Computed values

Task: estimate the DFT (r2SCAN) result for S at the Σ5 (001) twist grain boundary in fcc Cu (one solute atom per 0.64 nm²) (remark: only its sign was checked against measurements).
Answer: solute-induced change in the work of separation per solute atom in the Rice-Wang model, solute staying where cleavage leaves it (negative = embrittling) -1.58 eV and areal change in separation energy caused by the solute, with no solute rearrangement to other sites on the fracture surface -0.40 J/m2

Task: estimate the DFT (r2SCAN) result for Ru at a Σ = 19 (116)[1-10] symmetric tilt GB in body-centred cubic Mo (areal solute density 1/0.61 nm⁻²) (remark: only its sign was checked against measurements).
Answer: solute-induced change in the work of separation per solute atom in the Rice-Wang model, solute staying where cleavage leaves it (negative = embrittling) 0.10 eV and areal change in separation energy caused by the solute, with no solute rearrangement to other sites on the fracture surface 0.03 J/m2

Q: What does DFT (PBEsol) give for Cu at the (21-31) twin boundary in hcp Ru (one solute atom per 0.93 nm²) (remark: only its sign in r2SCAN was checked against measurements)?
A: The ΔW_sep per solute atom (Rice-Wang), solute at the most stable site of either fracture surface, negative for embrittlement is -0.86 eV.